Calculated properties

AgCu₂Sn (Pmm2) by LAK → average DOS within approximately ±0.4 eV of the Fermi level 0.252 states/eV per atom